{"formula": "vacuum-separated HfO₂ (001) slab containing 6 cation planes and constructed from the non-centrosymmetric orthorhombic structure (space group Pca2_1)", "case": "polar direction c, 1×2 lateral cell, positive face capped with 2 OH⁻ and negative face with 2 H⁺, 1 Be atoms on the Hf sublattice and 1 vacant O site per 52 Å² cell, dopants confined to the outermost cation layer of the positive-polarity face", "xc": "LDA on r2SCAN+rVV10 geometries", "remark": "the same calculation in r2SCAN+rVV10 missed its lab check; includes a lasting rearrangement of the host; the doped film is only metastable with the dopants in the middle", "segregation energy from the film's middle (negative if favorable) [eV per Be]": -1.251}
{"formula": "amorphous SiO₂ with 1.4 free OH groups per nm²", "case": "one impact of a neutral 15 eV Ar atom, incident along the normal, aimed at a point 0.1 Å from the middle of the widest gap between the top atoms, on a line that passes 0.78 Å from O 3.4 Å below the top and 1.48 Å from Si 3.7 Å below the top, slab at 0 K", "xc": "r2SCAN molecular dynamics", "remark": "one trajectory, not a mean; a learned potential made the glass", "greatest depth of the Ar (below the host's highest atom, negative above it) [Å]": 2.78, "closest approach of the projectile to any H atom [Å]": 2.23, "closest approach of the projectile to any O atom [Å]": 1.91, "closest approach of the projectile to any Si atom [Å]": 2.03}
{"formula": "gas-phase dissociative electron attachment e⁻ + SeHMe → SeH + CH3⁻", "xc": "CCSD(T)//ωB97X-D3(BJ)", "remark": "not checked against measurements", "thermochemical threshold energy at 0 K [eV]": 2.57}
{"formula": "Ru", "sg": "P6₃/mmc", "case": "carbon atoms inserted at random interstitial positions, defect-to-lattice-site ratio 12.0:100", "xc": "LDA on PBEsol geometries", "density of states at the Fermi level [states/(eV atom)]": 0.88}
{"formula": "bare monoclinic HfO2(-111)", "case": "reaction Hf(SCH3)2* + CH3SH(g) → Hf(SCH3)3* + H* (on O) at a top Hf atom (originally bonded to 6 O), 1.31 nm² cell", "xc": "RPBE//r2SCAN+rVV10", "remark": "not checked against measurements; a state may be metastable", "reaction energy of the ligand's uptake [eV]": 1.35}
{"formula": "beryllium–mercury neutral-atom pair in isolation", "case": "lowest-energy spin-unrestricted solution found", "xc": "scalar-relativistic MP2", "remark": "unlike r2SCAN's", "net number of unpaired spins (1.4 Å apart)": 0.00, "net number of unpaired spins (1.5 Å apart)": 0.00}
{"formula": "polar orthorhombic (Pca21) Hf₀.₅Zr₀.₅O₂ with Te on 3.12% of the cation sites", "case": "zero stress, single Zr₁₆Hf₁₅TeO₆₄ SQS, homogeneous polarization switching via the tetragonal phase", "xc": "r2SCAN+rVV10", "remark": "not checked against measurements", "switching barrier [meV per formula unit]": 70.0, "energy of the reversed state relative to the start, with the dopants left in place [meV per formula unit]": 0.5, "spontaneous polarization (half the charge switched along c) [μC/cm²]": 51.9}
{"formula": "WOI₄ on Si-terminated tetragonal WSi₂(112)", "xc": "detailed balance with unit sticking on RPBE//rev-vdW-DF2", "remark": "the same calculation in rev-vdW-DF2 missed its lab check on binding energies; the surface itself rearranges; some starts fell apart, so it may be short-lived", "log10 of the desorption rate constant in s⁻¹ (200 °C)": -0.9, "log10 of the desorption rate constant in s⁻¹ (300 °C)": 2.4, "log10 of the desorption rate constant in s⁻¹ (400 °C)": 4.7}